First-principles data

Q: What does harmonic transition-state theory on rev-vdW-DF2 give for the dissociation of adsorbed (CH3)3CNH2 into adsorbed (CH3)3CNH and H on Mo(110) with 1.7 preadsorbed ethylbenzene molecules per nm² (1.75 nm² cell, PhEt: ethylbenzene) (remark: this method missed its lab check on clean surfaces' barriers; the barrier may be too high, as the path starts above the reactants' lowest state; the layer rearranges into a higher form than its reference, and a lower one may exist; the search may have missed a lower arrangement of the layer; may be too fast, as any rise to the separated fragments isn't counted)?
A: The log10 of the forward rate constant in s⁻¹ (200 °C) is 4.9, the log10 of the forward rate constant in s⁻¹ (300 °C) is 6.3 and the log10 of the forward rate constant in s⁻¹ (400 °C) is 7.3.

Task: estimate the harmonic transition-state theory on RPBE//rev-vdW-DF2 result for the reaction Zr(cyclo[C(CH2)CHCHCHCH])(MeCp)* → Zr(MeCp)* + cyclo[C(CH2)CHCHCHCH]* on Al-terminated D023-ZrAl3(110) (remark: only an estimate, as no saddle converged).
Answer: log10 of the forward rate constant in s⁻¹ (200 °C) 7.9, log10 of the forward rate constant in s⁻¹ (300 °C) 8.9, log10 of the forward rate constant in s⁻¹ (400 °C) 9.6 and log10 of the backward rate constant in s⁻¹ (300 °C, per site at unit coverages) -0.7

Task: estimate the harmonic transition-state theory on optB88-vdW//rev-vdW-DF2 result for the conversion of adsorbed HCOOH to adsorbed COOH plus adsorbed hydrogen on Ru(0001) covered beforehand by 1.3 hfac per nm² (1.59 nm² cell, hfac: hexafluoroacetylacetonate) (remark: the same calculation in rev-vdW-DF2 missed its lab check on clean surfaces' barriers; an adsorbed state may be short-lived).
Answer: log10 of the forward rate constant in s⁻¹ (200 °C) 8.0, log10 of the forward rate constant in s⁻¹ (300 °C) 8.8 and log10 of the forward rate constant in s⁻¹ (400 °C) 9.3

Task: estimate the harmonic transition-state theory on r2SCAN+rVV10//rev-vdW-DF2 result for the ALD surface step RhF6* + Si* → RhF5* + SiF* on Rh(111) with 9.9 nm⁻² of preadsorbed Si (lateral cell area: 1.01 nm²) (remark: the same calculation in rev-vdW-DF2 missed its lab check on clean surfaces' barriers; an adsorbed state may be short-lived; it may split as it lands; the surface itself rearranges; only an estimate, as no saddle converged; the slab's lower magnetic state isn't used; may be too fast, as any rise to the separated fragments isn't counted).
Answer: log10 of the forward rate constant in s⁻¹ (200 °C, per site at unit coverages) 6.7, log10 of the forward rate constant in s⁻¹ (300 °C, per site at unit coverages) 7.8 and log10 of the forward rate constant in s⁻¹ (400 °C, per site at unit coverages) 8.5

Task: estimate the harmonic transition-state theory on optB88-vdW//rev-vdW-DF2 result for the transfer of one oxygen atom from HCOOH* to the surface, leaving CHOH*, on Ir(111) initially covered with 1.9 Cp rings/nm² (lateral cell area: 1.61 nm²) (remark: the same calculation in rev-vdW-DF2 missed its lab check on clean surfaces' barriers; the layer has a lower arrangement that the search missed).
Answer: log10 of the forward rate constant in s⁻¹ (200 °C) 3.7, log10 of the forward rate constant in s⁻¹ (300 °C) 5.1, log10 of the forward rate constant in s⁻¹ (400 °C) 6.1 and log10 of the backward rate constant in s⁻¹ (300 °C, per site at unit coverages) 7.0

Task: estimate the harmonic transition-state theory on r2SCAN+rVV10//rev-vdW-DF2 result for the reaction SiCH3* → CH3* + Si* on Pt(111) (remark: the same calculation in rev-vdW-DF2 missed its lab check on barriers).
Answer: log10 of the forward rate constant in s⁻¹ (200 °C) -4.7, log10 of the forward rate constant in s⁻¹ (300 °C) -1.7, log10 of the forward rate constant in s⁻¹ (400 °C) 0.4 and log10 of the backward rate constant in s⁻¹ (300 °C, per site at unit coverages) 4.6